According to r2SCAN+rVV10, antipolar orthorhombic Pbca HfO<sub>2</sub> with an erbium cation fraction of 6.25% and a compensating oxygen-vacancy concentration of 1.56% of O sites (in-plane lattice fixed to the polar phase's (001) plane at 0% biaxial strain, most stable orientation of this phase, one Hf<sub>30</sub>Er<sub>2</sub>O<sub>63</sub> special quasirandom structure) has an effective coordination number of Er of 6.9, an average bond length of Er of 2.277 Å, an effective coordination number of Hf of 6.7, an average bond length of Hf of 2.129 Å, an effective coordination number of O of 3.4 and an average bond length of O of 2.134 Å.

At the r2SCAN meta-GGA level, an O atom (neighbours Ga at 1.80 Å (which has 4 O), In at 2.15 Å (6 O), In at 2.22 Å (6 O); 2.6 Å from the defect) at an O vacancy (charge 0; the missing O was bonded to 1 In, 2 Ga and 1 Zn; nearest metals Ga at 1.8 Å, In at 1.8 Å, Zn at 2.5 Å, Ga at 2.5 Å and Ga at 3.5 Å) in amorphous In-Ga-Zn oxide (In:Ga:Zn = 3:2:1) (remark: not checked against measurements; a learned potential made the glass; with the core hole its sign may differ) shows an initial-state O 1s core-level binding energy shift relative to the O average in the defect-free film of 0.42 eV and an initial-state O 1s core-level binding energy shift relative to the same atom in the defect-free structure of 0.53 eV.

At the r2SCAN meta-GGA level, a vacancy of Cu next to interstitial H in Cu2O (Pn-3m) (charge 0, C3v symmetry, local vibrational mode: the 4th highest of 5, mostly of atoms other than the defect's H, 2-fold degenerate, in a phonon gap) (remark: its lab check passed, but had no case like this; may depend on the cell's size and k-points) shows a ν<sub>harm</sub> of 483 cm^-1 and a harmonic frequency with the defect's H replaced by D of 475 cm^-1.

At the r2SCAN+rVV10 level, a Cl atom (bonded to 2 Zn of the surface) of reacted SiCl4 (split into Cl3Si (on O) and Cl (on Zn)) on fluorinated wurtzite ZnO(10-10) with 11.9 F per nm² (0.75 nm⁻² coverage) (remark: the surface is metastable, as it has a lower form; other products may be lower) shows a shortest adsorbate–surface Cl–Zn distance of 2.27 Å, a maximum Cl–Zn bond distance to the substrate of 2.30 Å and a height above the topmost non-hydrogen atom of the adsorbate-free surface of 0.2 Å.

At the r2SCAN meta-GGA level, F-43m GaP with [Ge_P] = 1.5×10²¹ cm⁻³ (6.25% of P sites) (neutral dopants in a periodic supercell, undoped r2SCAN lattice parameters, without SOC) (remark: not checked against measurements) shows an energy difference between the valence band edge and the Fermi level (E<sub>v</sub> − E<sub>F</sub>) of 0.276 eV and a CBM position above E<sub>F</sub> of 1.903 eV.

At the PBE0-D3(BJ) on r2SCAN+rVV10 geometries level, the reaction Si-O + H2 → Si-H + H-O of one molecule with one Si-O bond in amorphous La2Si2O7 (at one 1.61 Å bond picked as typical, with the attacked Si bonded to 4 O, and the leaving O to 1 Si and 2 La at angles of 100° and 143° to the bond) (remark: barely checked against measurements; a learned potential made the glass; probably about 0.2 eV too low, to judge by coupled cluster on molecules; the search is unsure in glasses with a metal; the attacked bond doesn't fully break) shows an E<sub>TS</sub> (vs. free gas + empty glass) of 2.39 eV.

According to PBEsol ΔSCF on r2SCAN+rVV10 geometries, an O atom (in C6H19N3OTa; bonded to H and Ta) of the adsorbed product of the step O-Ta(NMe2)4* + H2O → O-Ta(NMe2)3(OH)* + HNMe2 (earlier: Ta(NMe2)5 binds at O-H and loses NMe2 as HNMe2) on amorphous InGaZnO<sub>4</sub> surface at a coverage of 6.9 OH per nm² (0.86 nm⁻² coverage) (remark: its lab check passed, but had no case like this; one small patch, and a learned potential made the glass; the surface is metastable, as it has a lower form; the product may have lower forms) has an O 1s BE (vs. E<sub>vac</sub> of the adsorbate-free surface, one-point calibration to experiment) of 536.25 eV and an O 1s core-level shift with respect to the substrate line of 1.61 eV.

At the RPBE ΔSCF on r2SCAN+rVV10 geometries level, a surface Co atom (bonded to 9 Co, and to 2 F of the adsorbate; 0.1 Å above the adsorbate-free surface's top heavy atom) beside the adsorbed product of the step WF5* → WF4* + F* (earlier: WF6 dissociates at its bond to F) on adsorbate-free Co(0001) (1.19 nm⁻² coverage) (remark: its lab check passed, but had no case like this; its calibration, in a metal, may not carry over; the product may have lower forms; about the mean of a spin-split line) shows an E<sub>B</sub>(Co 2p3/2) (E<sub>F</sub> = 0, calibrated to one experimental line) of 778.15 eV.

At the HSE06 hybrid DFT level, lanthanum substituting for aluminum neighboring yttrium substituting for aluminum (LaAl–YAl) in α-aluminium oxide (R-3c) (ground-state configuration in each charge state) (remark: not checked against measurements) shows a (+1/+2) CTL above the VBM of 0.46 eV, a d(E<sub>T</sub> − E<sub>V</sub>)/dp, +2/+1 level of -9 meV/GPa and a linear pressure coefficient of E<sub>CBM</sub> − ε(+2/+1) of 60 meV/GPa.

At the r2SCAN+rVV10 level, the band of the antisymmetric Mo-C stretch of C bonded to Mo and O (mixed with the skeletal bend at C bonded to Mo and O; skeletal bend at Mo bonded to five C and O; 3 modes per cell) at the reacting site after the step Mo(CO)6 → Mo(CO)5* + CO on α-cristobalite SiO2(101) with 4.9 single silanols per nm² (1.6 nm² cell) (remark: such values missed their lab check in r2SCAN+rVV10; the product may have lower forms; less sure, as it couples to atoms that were held) shows a harmonic vibrational frequency (intensity-weighted average) of 370 cm^-1 and a harmonic frequency with H replaced by D of 372 cm^-1.

At the RPBE//rev-vdW-DF2 level, BBr<sub>2</sub>(a) → BBr(a) + Br(a) on the W(110) facet (remark: not checked against measurements) shows a reaction energy with each species adsorbed separately of -1.29 eV.

At the transition-state theory on HSE06-D3(BJ)//r2SCAN+rVV10 level, the ligand transfer F* + HCOOH → HCOO* + HF, which hands HCOO to a top Al atom (originally bonded to 4 F and 2 O) on amorphous-phase AlOF (1.39 nm² surface cell) (remark: r2SCAN+rVV10 missed its lab check on barriers; a higher saddle may lie on the way; one site of one small amorphous model; other bonds change too; the barrier may be largely the molecule's release from another site; the products lie above the transition state; the starting site has a lower form) shows a log10 of the rate constant (s⁻¹) from the adsorbed state at 150 °C of -14.0, a log10 of the rate constant (s⁻¹) from the adsorbed state at 250 °C of -8.9 and a log10 of the rate constant (s⁻¹) from the adsorbed state at 350 °C of -5.4.

At the r2SCAN-D4//ωB97X-D3(BJ) level, the gas-phase reaction Ru(C2H5)Cp(CO)2 + Si(NH2)(OSiH3)3 → Ru(NH2)Cp(CO)2 + Si(OSiH3)3(CH2CH3) (second reactant: a molecular model of an amino group on oxide; surface modeled: silicon oxynitride) (remark: not checked against measurements) shows a heat of reaction ΔH at 298 K of 88.3 kJ mol⁻¹.

According to G0W0@ωB97X-D3(BJ)//ωB97X-D3(BJ), gaseous IrH(CO)4 (name: tetracarbonylhydridoiridium) (remark: not checked against measurements) has a binding energy of occupied level 7 counted down from the HOMO, degenerate levels counted once of 16.8 eV, a binding energy of occupied level 8 counted down from the HOMO, degenerate levels counted once of 17.4 eV, a binding energy of occupied level 9 counted down from the HOMO, degenerate levels counted once of 19.3 eV, a binding energy of occupied level 10 counted down from the HOMO, degenerate levels counted once of 20.0 eV and a binding energy of occupied level 11 counted down from the HOMO, degenerate levels counted once of 35.3 eV.

According to DFT-LDA, the P21/c monoclinic phase of ZrO<sub>2</sub> with Al dopants on 3.12% of cation sites and V co-dopants on 3.12% (σ = 0, single SQS configuration, Zr<sub>30</sub>AlVO<sub>64</sub>) has an average low-frequency dielectric constant at constant strain of 23.1, a lowest principal low-frequency permittivity at constant strain, electronic plus ionic of 16.7, an intermediate principal static κ at fixed strain of 22.3 and a largest principal low-frequency dielectric constant, clamped (fixed strain) of 30.3.

According to r2SCAN meta-GGA, polar orthorhombic (Pca21) Hf0.25Zr0.75O2 with Si on 3.12% of the cation sites (stress-free, one quasi-random Zr24Hf7SiO64 cell) (remark: not checked against measurements) has an average high-frequency dielectric constant ε<sub>∞</sub> of 4.91.